{"compound": "PtSiSb", "space_group": "Pbca", "system": "Si vacancy", "method": "HSE06", "remark": "further charges may be stable", "acceptor ionization energy (-/0) [eV]": 0.22, "(-/0) thermodynamic transition level below the conduction band edge [eV]": 0.16}
{"compound": "ZnInGaO4", "space_group": "R3m", "system": "Al_Zn", "method": "r²SCAN with HSE06 band edges", "remark": "further charges may be stable", "(0/+) thermodynamic transition level above the valence band edge [eV]": 2.98}
{"compound": "LiBa2ReN4", "space_group": "P21/m", "system": "V_Re", "method": "r²SCAN with HSE06 band edges", "(2+/3+) thermodynamic transition level above the valence band edge [eV]": 1.39, "(2+/3+) thermodynamic transition level below the conduction band edge [eV]": 1.44, "(0/+) thermodynamic transition level above the valence band edge [eV]": 2.77}
{"compound": "AlTaO4", "space_group": "C2/m", "system": "V_Ta", "method": "r²SCAN with HSE06 band edges", "(2+/3+) thermodynamic transition level above the valence band edge [eV]": 0.51, "(2+/3+) thermodynamic transition level below the conduction band edge [eV]": 5.24}
{"compound": "γ-Ca2GeO4", "system": "Sb_Ge", "method": "DD-RSH-CAM", "(0/+) thermodynamic transition level above the valence band edge [eV]": 5.26, "donor ionization energy (0/+) [eV]": 2.45, "acceptor ionization energy (-/0) [eV]": 5.65, "(-/0) thermodynamic transition level below the conduction band edge [eV]": 2.06}
{"compound": "GaAl3P4", "space_group": "P-43m", "system": "Ce_Ga", "method": "r²SCAN with HSE06 band edges", "remark": "further charges may be stable", "(0/+) thermodynamic transition level above the valence band edge [eV]": 0.58, "donor ionization energy (0/+) [eV]": 1.73}
{"compound": "Ag2Al2SeS3", "space_group": "C2", "system": "Al vacancy", "method": "HSE06", "(2-/-) thermodynamic transition level above the valence band edge [eV]": 1.72, "(2-/-) thermodynamic transition level below the conduction band edge [eV]": 1.19}
{"compound": "ZrRhSb", "space_group": "F-43m", "system": "N_Sb", "method": "HSE06", "remark": "further charges may be stable", "(4-/3-) thermodynamic transition level above the valence band edge [eV]": 1.23, "(4-/3-) thermodynamic transition level below the conduction band edge [eV]": 0.30}